Calculations on AlGaSn2Te2 (P2/m, monoclinic) with HSE06+D3(BJ) yield an energy of formation of -0.20 eV per atom.

Calculations on a film with its surfaces parallel to the (010) planes of Ba3Cu2O5 (about 8 Å thick (on the ordered crystal's own axes), with Sr for the outermost Ba) with HSEsol yield a calculated band gap of 1.11 eV.

Calculations on the (100) surface of CdZn4S3Te2 (Imm2) (8.1 Å film) with HISS+SOC yield an electron affinity of 3.34 eV.

Calculations on InCl3 (C2/m) with vdW-DF-C09 yield a bulk modulus of 19 GPa.

Calculations on SrPdZnSn2 (P4/nmm) with MACE-MPA-0 (machine-learned potential) yield a volume of 24.3 Å³ per atom.

With DFT (r2SCAN), we obtain for H_{O} (3-fold site) in a sheet of palladium selenite (1 in 18) a lattice constant a of 6.912 Å, a lattice constant b of 6.897 Å, a height between the outermost atoms of 4.599 Å, a mean distance from the doped site to its 3 nearest neighbours of 2.046 Å and a change in area per atom of 1.319 %.

With PET-OMAD-S (machine-learned potential), we obtain for CaY3Zr2N6 (C2/m, monoclinic) a shear modulus (Hill average) of 132.0 GPa, a Young's modulus (Hill average) of 320.7 GPa, a Poisson's ratio (Hill average) of 0.215, a longitudinal speed of sound in a polycrystal of 7.801 km/s, a transverse speed of sound in a polycrystal of 4.702 km/s and an elastic Debye temperature of 653.5 K.

Calculations on the (11-20) facet of Ti2NbMoC4 (R-3m, rhombohedral) (4.6 Å film) with hybrid DFT (HSE06) yield a work function of 4.07 eV.

Calculations on CuAl5 (P4/mmm) with hybrid DFT (HSE06) yield a calculated band gap of 0.00 eV.

Calculations on the (11-20) surface of Hf4AlC2Se (P-6m2) (8.3 Å film) with r²SCAN+SOC yield a calculated band gap of 0.00 eV.

Calculations on Hf_{Nb} in Nb4N5 (I4/m, tetragonal) (1 in 16) with DFT-PBEsol yield a density of states within about 0.4 eV of the Fermi level of 0.230 states/eV per atom.

With SevenNet-l3i5 (machine-learned potential), we obtain for V_{Ni}× (site 4 of 4) in Cr2Ni9Sn (P4/mmm, tetragonal) (48-atom cell, from the pure elements) a defect formation energy of 1.10 eV.

With MEAM (force field), we obtain for Co8Pt3 (C2/m, monoclinic) a volume of 12.6 Å³ per atom.

With PET-MAD-S 1.6 (machine-learned potential), we obtain for Ba2H2BrCl3 (Pm, monoclinic) a bulk modulus of 31 GPa.

Calculations on Ti8In (I4/mmm, tetragonal) with r²SCAN+D3(BJ)-ATM yield a density of states within about 0.2 eV of the Fermi level of 1.062 states/eV per atom.

With DFT-PBEsol, we obtain for Mo2Ru3Co (Cm, monoclinic) a volume of 13.5 Å³ per atom.